We ran DFT (r2SCAN) on Y4InN3 (space group P6_3/mmc) and found that its magnetic moment per atom is 0.00 μ_B/atom.